{"compound": "tetragonal TiFeCo2Al2", "space_group": "I4/mmm", "method": "r2SCAN", "largest atom-resolved magnetic moment [μB]": 0.63, "magnetisation μ0M [T]": 0.00, "modulus of the electron spin polarization P(EF) [%]": 0.0, "energy by which FM order is favored over the best competing order [meV per magnetic atom]": -17}
{"compound": "monoclinic LiMo4O8", "space_group": "Pm", "method": "r2SCAN+U", "largest atom-resolved magnetic moment [μB]": 1.57, "magnetisation μ0M [T]": 0.66, "modulus of the electron spin polarization P(EF) [%]": 100, "energy by which FM order is favored over the best competing order [meV per magnetic atom]": 19}
{"compound": "trigonal Ca4Mn2As2Se3", "space_group": "P-3m1", "method": "r2SCAN+rVV10", "largest atom-resolved magnetic moment [μB]": 4.02, "magnetisation μ0M [T]": 0.00, "energy by which FM order is favored over the best competing order [meV per magnetic atom]": -335.8}
{"compound": "MnIr3Al2", "space_group": "P-3m1", "method": "r2SCAN", "largest atom-resolved magnetic moment [μB]": 3.77, "magnetisation μ0M [T]": 0.00, "modulus of the electron spin polarization P(EF) [%]": 0.0, "energy by which FM order is favored over the best competing order [meV per magnetic atom]": -21.7}